Simulation summary

Cu (Fm-3m), W-O pair (W on Cu's site and interstitial O), 108-site supercell, 3.11 Å apart, sharing 3 host neighbours, O beside 6 Cu by RPBE on rescaled r²SCAN geometries (remark: not checked against measurements) => Eb (positive if bound) -0.185 eV